Task: estimate the DFT-r2SCAN result for Ti$_2$V$_2$CN$_3$ (Pm).
Answer: ⟨d$_{NN}$⟩ (Ti site, 6-fold coordination) 2.102 angstrom

Task: estimate the mBEEF result for Ti$_3$AlB (Pm$\bar{3}$m).
Answer: average volume per atom 15.3 A^3/atom